Crystal; System; Theory; Remark; Result
clean Mo(110); "reaction MoCl5 → MoCl4* + Cl* at a full inhibitor layer of butylphosphonic acid (bound by BuPO3H2 → PC4H10O3* + ½ H2; 5.9 per nm²), less one molecule per cell,, A = 1.54 nm² per cell"; optB88-vdW//r2SCAN+rVV10; "not checked against measurements; a product has no bond to the surface, and might desorb; the inhibitors move aside, over an unknown barrier; the reference layer relaxed to a lower form"; ΔE, separated reactants → adsorbed products -1.76 eV
organosilicate glass (SiCOH) with CH3/Si = 1 (Si₂₂C₂₂O₃₃H₆₆ model); reaction Si-O + H2O → Si-OH + H-O of one molecule with one Si-O bond, search over bonds of this kind, lowest result; r2SCAN+rVV10; "this method missed its lab check on reaction energies; the glass is a bond-switching model"; ΔE_rxn (vs. free molecule + empty glass, negative = favourable) -0.59 eV
reaction cyclo[CH(SiCl3)CHCHCHCH]* → cyclo[CH(SiCl2)CHCHCHCH]* + Cl* on Si-terminated C49-TiSi2(021) (axes a < c < b); -; rev-vdW-DF2; not checked against measurements; surface reaction energy ΔE, each adsorbate in its own cell -0.82 eV
O*-assisted conversion of Ni(acac)2* to Ni(CH₃C(O)CHC(CH₂)O)(acac)* + OH* on Ni(111); acac: acetylacetonate; RPBE//rev-vdW-DF2; this method puts whole depositions too far uphill; surface reaction energy ΔE, each adsorbate in its own cell -0.09 eV
elementary step CH₃N* + * → CH₃* + N* on Mo₃Si(110) with Si termination; -; r2SCAN+rVV10//rev-vdW-DF2; not checked against measurements; surface reaction energy ΔE, each adsorbate in its own cell 0.27 eV
reaction CH₃C(CH₂)CH₃* + O* → CH₃C(CH₂)CH₂* + OH* on the W(110) surface; -; r2SCAN+rVV10//rev-vdW-DF2; not checked against measurements; surface reaction energy ΔE, each adsorbate in its own cell 0.29 eV
elementary step CH₃OH* + * → CH₂OH* + H* on Al₃Ta(110) with Al termination; -; r2SCAN+rVV10//rev-vdW-DF2; not checked against measurements; surface reaction energy ΔE, each adsorbate in its own cell 0.44 eV
TiN(111), with a full layer of O in the places of the next N, and H on one O in three, carrying the product of Mo(CO)6 → Mo(CO)5* + CO; reaction Mo(CO)5* + H2 → MoH(CO)5* + H* (with that H on an atom that held the fragment), 0.93 nm² cell; r2SCAN+rVV10; "not checked against measurements; other bonds change too; the precursor's own reaction is doubtful"; ΔE, separated reactants → adsorbed products 0.55 eV
bare Si0.5Ge0.5(100), with buckled dimers (p(2×2)); etch step Br2(g) → Br (on 1 Ge) + Br (on 1 Si) (Br2 breaking its Br-Br bond), simulation cell of 1.22 nm²; HSE06-D3(BJ)//r2SCAN+rVV10; "not checked against measurements; one random arrangement of the alloy"; E(product) − E(separated reactants) -4.48 eV
Re(0001) with its terrace covered by 8.6 O per nm²; etch step *ReO2 + *O → ReO3(g) (the Re is an adatom, and takes O from the terrace), surface area of 1.05 nm² per cell; RPBE//r2SCAN+rVV10; "not checked against measurements; the open-shell product is less sure"; "reaction energy including product desorption 2.81 eV; product desorption energy 2.57 eV; E_des of the product from its lowest-energy adsorbed state found 2.67 eV"
otherwise H-covered Si(110); "reaction Ge2H5* → GeH* + GeH4(g) (elimination from an adsorbed fragment; the group's GeH3 leaves with one of its own H atoms) at two bonded surface atoms (Si-Ge2H5 and Si-H), 1.25 nm² cell"; r2SCAN+rVV10; not checked against measurements; "ΔE_rxn (separated products) 1.69 eV; reaction energy to the adsorbed products, before desorption 1.39 eV; desorption energy of the gaseous product 0.30 eV"
Cu2O(100) with 5.6 bridging OH per nm² (a model of copper's native oxide); "reaction C4H12NOSi* + H* → C4H13NOSi at a full inhibitor layer of bis(dimethylamino)dimethylsilane (bound by SiMe2(NMe2)2 + H* → SiC4H12N* + C2H7N; 1.4 per nm²), 1.43 nm² cell"; optB88-vdW//r2SCAN+rVV10; "r2SCAN+rVV10 missed its lab check on layers' densities and losses; its electronic state is in doubt"; "ΔE_rxn to the separated products 3.52 eV; desorption energy of the gaseous by-product 1.60 eV"